| Crystal | Case | Functional | Remark | log10(r_net / s⁻¹) per site at 150 °C, competing reactions neglected | log10(r_net / s⁻¹) per site at 250 °C, competing reactions neglected | log10(r_net / s⁻¹) per site at 350 °C, competing reactions neglected | log10(r_net / s⁻¹) per site at 450 °C, competing reactions neglected |
|---|---|---|---|---|---|---|---|
| amorphous SiO2 with 4.1 OH per nm², carrying the product of O-H* + Mo(cht)(CO)3 → O-Mo(CO)3(cht·H)* | reaction Mo(CO)3(cht·H)* + H2 → Mo(CO)2(cht·H)(H2)* + CO, 1.45 nm² periodic slab, gas held at 10 Pa | transition-state theory on HSE06-D3(BJ)//r2SCAN+rVV10 | not checked against measurements; from a constrained structure, not a true saddle; one patch of a glass that a learned potential made; the slab has a lower form; with estimated vibrations | -10.5 | -8.1 | -6.4 | -5.3 |